Calculated properties

r²SCAN gives ThSnS3 (thorium tin sulfide) (No. 11) a transverse sound velocity v_t of the polycrystalline aggregate of 2.207 km/s and a Debye temperature (elastic) of 247.5 K.

evGW0@PBEsol predicts that Al4TeSe5 (No. 5) has a calculated minimum vertical band gap of 1.905 eV and a median photon energy of the optical transitions of 5.495 eV.